Calculated properties

compound & system & method & result \\
\hline
gaseous Os(OH)3 & name: trihydroxoosmium & ωB97M-V//ωB97X-D3(BJ) & Os 5d contribution to the orbital from which the electron is removed in vertical ionisation 87 %; O 2p contribution to the orbital from which the electron is removed in vertical ionisation 8 %; √⟨r²⟩ of the orbital emptied upon vertical ionization 1.2 Å \\
gaseous OsOCl & name: chlorooxoosmium & ωB97M-V//ωB97X-D3(BJ) & Os 5d contribution to the orbital from which the electron is removed in vertical ionisation 93 %; Cl 3p contribution to the orbital from which the electron is removed in vertical ionisation 6 %; √⟨r²⟩ of the orbital emptied upon vertical ionization 1.2 Å \\